NF3 on beta-Si3N4 (0001) having 6.0 OH/nm² plus 6.0 NH/nm², non-dissociative adsorption, θ = 0.67 nm⁻² by RPBE-D3//r²SCAN+rVV10 (remark: not checked against measurements; the surface is metastable, as it has a lower form) => E_ads (negative for stable adsorption) -0.12 eV
gas-phase ligand-exchange reaction SiHCl3 + Al(CH3)3 → SiCl3CH3 + AlH(CH3)2 by PW6B95-D3(BJ)//ωB97X-D3(BJ) (remark: not checked against measurements) => enthalpy of the singlet transition state relative to the separated reactants at 298 K 67.3 kJ/mol
reaction Ni(tmeda)(CH3)Cl* → Ni(tmeda)Cl* + CH3* on Al/Ni-terminated NiAl(110), tmeda: tetramethylethylenediamine by RPBE//rev-vdW-DF2 (remark: a bond is so stretched that an adsorbate may be little more than its pieces; the saddle has no imaginary mode on a rigid slab) => Ea from the adsorbed reactant 0.25 eV
YPd2Ga in Pnma, r2SCAN structure, axes c < b < a by LAK + Boltzmann transport with a constant relaxation time (remark: the same calculation in r2SCAN missed its lab check on Hall coefficients for a constant mean free path) => ordinary Hall coefficient R0 at 295 K in a weak field parallel to a (negative for electron-like carriers) 0.702 ×10⁻¹⁰ m³/C, ordinary RH (B ∥ b, B → 0, 295 K) 2.27 ×10⁻¹⁰ m³/C, initial slope dρ_H/dB of the ordinary Hall resistivity at 295 K for B ∥ c (negative if electron-like) 3.08 ×10⁻¹⁰ m³/C, ordinary RH at 295 K (low-field limit, directional average, negative if electron-like) 2.02 ×10⁻¹⁰ m³/C